Ta2GaC MAX phase (space group P63/mmc), Li substituting for Ga, 1 in 8 / PET-OMat-S (machine-learned potential) / energy of substitution: 1.17 eV
hexagonal Si3C (space group P-6m2, no. 187), phosphorus incorporated on the carbon sublattice, 1 out of 8 / r2SCAN / energy of substitution: -1.84 eV